Calculated properties

With r²SCAN+rVV10, we obtain for the initially bare SrO-terminated tetragonal SrTiO₃(001) surface with 2 Cl in place of each of 0.8 O per nm² (1.21 nm² surface cell) (remark: from a provisional projection) a mean ICOHP of the intact back bonds to O before the modification (surface Sr bonded to 1 Cl of the added atoms) of -0.62 eV and a mean ICOHP of the intact back bonds to O after the modification (surface Sr bonded to 1 Cl of the added atoms) of -0.61 eV.